Calculated properties

## N_Ge–H complex near the Ge(001)/GeO₂ interface, 4.0 Å into the Ge from interface 1
TASK results
remark: one site in one model; a metastable level in HSE06; the same calculation in HSE06 missed its lab check
ε(0/-1) − E_VBM, Ge: 0.56 eV
ε(-1/-2) − E_VBM, Ge: 0.19 eV